DFT results

| compound | symmetry | case | functional | result |
|---|---|---|---|---|
| Ga₄V₂Hf | I4/mmm | - | hybrid DFT (HSE06) | average DOS within approximately ±0.2 eV of the Fermi level 0.275 states/eV per atom |
| Al₅Ta₃ | Pmmm | - | TPSS | average DOS within approximately ±0.2 eV of the Fermi level 0.490 states/eV per atom |
| L12 CrNi3 | Pm-3m | -1% uniaxial strain along [001] | MS-PBEl | average DOS within approximately ±0.2 eV of the Fermi level 0.961 states/eV per atom; Fermi-surface average of v_F 2.113 10⁵ m/s; spin polarization near the Fermi level 72.91 %; maximum atom-resolved spin moment 2.582 μB; ΔE vs. the undeformed cell 0.479 meV atom⁻¹; σ_uniaxial (tensile > 0) -1.901 GPa |
| TaHfMg₂N₄ | P2/m | - | SCAN | average DOS within approximately ±0.2 eV of the Fermi level 0.192 states/eV per atom |
| NiNbHfSi₃ | Amm2 | - | vdW-DF3-opt2 | average DOS within approximately ±0.2 eV of the Fermi level 0.496 states/eV per atom |
| MoAs₂ | C2/m | at 20 GPa | hybrid DFT (HSE06) | average DOS within approximately ±0.2 eV of the Fermi level 0.149 states/eV per atom |
| Cu₅Ge | Cmmm | - | hybrid DFT (HSE06) | average DOS within approximately ±0.2 eV of the Fermi level 0.237 states/eV per atom |
| Rh₆TiV | P4/mmm | - | optB86b-vdW | average DOS within approximately ±0.2 eV of the Fermi level 0.686 states/eV per atom |
| Mo2RuAl | P4mm | - | r2SCAN+D3(BJ)-ATM | average DOS within approximately ±0.2 eV of the Fermi level 0.765 states/eV per atom; Fermi-surface average of v_F 3.083 10⁵ m/s |
| InNb₄C₂Te | P-6m2 | - | rSCAN | average DOS within approximately ±0.2 eV of the Fermi level 0.488 states/eV per atom |
| ZnZr₃C | Pm-3m | - | hybrid DFT (HSE06) | average DOS within approximately ±0.2 eV of the Fermi level 0.390 states/eV per atom; shear modulus (VRH average) 103.9 GPa; Young's modulus (Voigt–Reuss–Hill average) 250.4 GPa; c11 319.0 GPa; c12 52.63 GPa; c44 87.94 GPa |
| InPdCa₂ | P4/mmm | - | LAK | average DOS within approximately ±0.2 eV of the Fermi level 0.414 states/eV per atom |
| CSi₇ | Amm2 | - | DFT (PBEsol) | average DOS within approximately ±0.2 eV of the Fermi level 0.110 states/eV per atom; shear modulus (VRH average) 62.13 GPa; Young's modulus (Voigt–Reuss–Hill average) 155.0 GPa; ν (Hill average) 0.247; empirically predicted hardness H_V 9.381 GPa; v_L (polycrystal) 8.598 km/s |
| ordered W₀.₅Mo₀.₅Ru₂Rh | Amm2 | on the lattice of WMoRu4Ag2 | DFT (r2SCAN) | average DOS within approximately ±0.2 eV of the Fermi level 0.656 states/eV per atom |
| InZnF₆ | R-3 | - | r2SCAN+D3(BJ) | average DOS within approximately ±0.2 eV of the Fermi level 0.936 states/eV per atom |
| Cu₂V₃ | I4/mmm | - | DFT (r2SCAN) | average DOS within approximately ±0.2 eV of the Fermi level 0.700 states/eV per atom; ħω_p (directional average) 3.921 eV; in-plane Drude plasma frequency 4.341 eV; bare c-axis plasma frequency ω_p,c 2.903 eV; direction-averaged ρλ 10.43 10⁻¹⁶ Ω m²; in-plane ρλ product 8.581 10⁻¹⁶ Ω m² |